BAl4PSb4 (Cm, #8) by LAK (remark: doubtful: the gap is so narrow that the bands may be crossed or inverted) -> theoretical band gap 0.14 eV